DFT results

Task: estimate the SevenNet-l3i5 (machine-learned potential) result for AuCuIn2Se4 (I-4).
Answer: energy of formation -0.4 eV per atom

Task: estimate the PET-MAD-S 1.6+D3(BJ) (machine-learned potential) result for HfTiSn2C4 (P3m1).
Answer: energy of formation 0.2 eV per atom